Calculated properties

Task: estimate the DFT-r2SCAN result for tetragonal molybdenum digermanide.
Answer: reflectance at 450 nm 61 %, reflectance at 550 nm 56 %, reflectance at 633 nm 57 % and reflectance at 650 nm 58 %

Q: What does DFT-r2SCAN give for SnTiAs [P4/nmm, #129]?
A: The average interband contribution to Im(ε) in the 800–2500 nm range is 24.

Task: estimate the DFT-r2SCAN result for ZnRu2Y3 [P4/mmm, #123].
Answer: closest Y–Ru contact distance 2.91 Å and closest Y–Zn contact distance 3.10 Å

Q: What does DFT-r2SCAN give for Ni6ScP4 [P-6m2, #187] (remark: metallic, and in good metals electrons carry most of the heat)?
A: The carrier thermal conductivity at 300 K according to the Wiedemann–Franz law is 21 W/m-K, the B/G is 2.70, the longitudinal sound velocity v_L is 6.51 km s⁻¹, the transverse wave speed c_T is 3.24 km s⁻¹, the average speed of sound is 3.64 km s⁻¹, the θ_Debye is 475 K and the minimum lattice thermal conductivity κ_min is 1.4 W/m-K.

Task: estimate the DFT-r2SCAN result for RbKTiO3 [P21/m].
Answer: Bader partial charge averaged over Rb sites 0.84 e, Bader partial charge averaged over K sites 0.84 e, Bader partial charge averaged over Ti sites 2.21 e and Bader partial charge averaged over O sites -1.30 e

Q: What does DFT-r2SCAN give for Ni3FeCa2As4 [P-4m2, #115]?
A: The theoretical E_gap is 0.00 eV.

Task: estimate the DFT-r2SCAN result for ZrMg7 [I4/mmm, #139].
Answer: G-modulus 31.4 GPa, modulus of elasticity 76.8 GPa, ν 0.22, density ρ 2.43 g/cm^3, modulus of hydrostatic compression 46.3 GPa and universal anisotropy 1.6

Q: What does DFT-r2SCAN give for AgPt2Mg3 [Cmmm, #65]?
A: The Im ε_inter at ħω = 3 eV is 7.8 and the Im ε_inter at ħω = 5 eV is 3.8.

Task: estimate the r²SCAN+rVV10 result for NaCsGe2Cl6 [C2/c, #15].
Answer: E_above_hull 48 meV per atom, atomisation energy per atom 3.26 eV per atom and density ρ 2.83 g/cm^3

Task: estimate the DFT-r2SCAN result for TiAmNaO4 [P2_1/m, #11].
Answer: density of states at the Fermi level 0.14 per eV per atom

Q: What does r²SCAN+rVV10 shifted to the HSE06 gap give for Ba5Ge2Te2 [Cmce]?
A: The refractive index at 589 nm for light polarized along a is 3.29, the refractive index for 589 nm light polarised parallel to the b-axis is 3.37 and the refractive index for 589 nm light polarised parallel to the c-axis is 3.64.

Q: What does DFT-r2SCAN give for Hf3NiAl2C [Fd-3m]?
A: The Fermi-level density of states g(E_F) in the presence of SOC is 0.49 per eV per atom and the E_coh with spin-orbit coupling is 6.12 eV per atom.